{"compound": "Ba2Al7Si", "space_group": "P-4m2", "method": "r2SCAN meta-GGA", "formation energy from the elements [eV per atom]": -0.26}
{"compound": "GaY3Si3", "space_group": "Cmcm, No. 63", "method": "r2SCAN meta-GGA", "formation energy from the elements [eV per atom]": -0.79}
{"compound": "Al4RhNi3", "space_group": "P4/mmm, No. 123", "method": "r2SCAN meta-GGA", "formation energy from the elements [eV per atom]": -0.79}
{"compound": "NH4SnBr3", "space_group": "Pnma, No. 62", "method": "r2SCAN+rVV10", "formation energy from the elements [eV per atom]": -0.67}
{"compound": "antifluorite Li2O", "method": "HSE06 hybrid DFT", "formation energy from the elements [eV per atom]": -1.89, "expt.": "formation enthalpy = -142.4 kcal/mol (fluorite type, 298 K)"}
{"compound": "Pt2Gd7Te2", "space_group": "Imm2, No. 44", "method": "r2SCAN+rVV10", "formation energy from the elements [eV per atom]": -1.09}
{"compound": "BiIrNa", "space_group": "P4/nmm, No. 129", "method": "r2SCAN meta-GGA", "formation energy from the elements [eV per atom]": -0.09}
{"compound": "Bi3TeO7", "space_group": "C222_1, No. 20", "method": "r2SCAN meta-GGA", "formation energy from the elements [eV per atom]": -1.15}
{"compound": "rhombohedral perovskite CuLaO3", "method": "r2SCAN meta-GGA", "formation energy from the elements [eV per atom]": -2.27}
{"compound": "Mo2MgLa4O12", "space_group": "P-1, No. 2", "method": "r2SCAN+U", "formation energy from the elements [eV per atom]": -3.15}
{"compound": "chalcopyrite GaAgSe2", "method": "HSE06 hybrid DFT", "formation energy from the elements [eV per atom]": -0.58, "expt.": "formation enthalpy = -239.4 kJ/mol, or -0.6203 eV/atom (298 K, EMF)"}
{"compound": "SrLaCuSe3", "space_group": "Pnma", "method": "r2SCAN meta-GGA", "formation energy from the elements [eV per atom]": -1.82}
{"compound": "h-MnDyO3", "method": "r2SCAN meta-GGA", "formation energy from the elements [eV per atom]": -3.06}
{"compound": "GaHf6Sb2", "space_group": "P-62m, No. 189", "method": "DFT (PBEsol)", "formation energy from the elements [eV per atom]": -0.54}
{"compound": "Ag2InBSe4", "space_group": "I-4", "method": "HSE06 hybrid DFT", "formation energy from the elements [eV per atom]": -0.35}
{"compound": "RhTa", "space_group": "Pmma, No. 51", "method": "r2SCAN meta-GGA", "formation energy from the elements [eV per atom]": -0.49}
{"compound": "ordered In0.125Ga1.875MoO6", "space_group": "Fmm2, No. 42", "method": "r2SCANh", "formation energy from the elements [eV per atom]": -1.99}
{"compound": "Ta4Li2O11", "space_group": "R-3c, No. 167", "method": "HSE06 hybrid DFT", "formation energy from the elements [eV per atom]": -2.84}
{"compound": "Y2GeTe4", "space_group": "Fd-3m, No. 227", "method": "r2SCAN+rVV10", "formation energy from the elements [eV per atom]": -1.12}
{"compound": "Zn3LaGe", "space_group": "Cmcm, No. 63", "method": "r2SCAN meta-GGA", "formation energy from the elements [eV per atom]": -0.53}
{"compound": "IrNiCa", "space_group": "Imma, No. 74", "method": "r2SCAN meta-GGA", "formation energy from the elements [eV per atom]": -0.40}
{"compound": "RbCO2N5", "space_group": "Cc", "method": "r2SCAN meta-GGA", "formation energy from the elements [eV per atom]": -0.14}
{"compound": "CuGeAsS", "space_group": "R3m, No. 160", "method": "r2SCAN+rVV10", "formation energy from the elements [eV per atom]": -0.26}
{"compound": "Mn5Si3-type Nb5Si3", "method": "r2SCAN meta-GGA", "formation energy from the elements [eV per atom]": -0.63, "expt.": "Nb5Si3 (I4/mcm): formation enthalpy = -486 kJ/mol (298 K)"}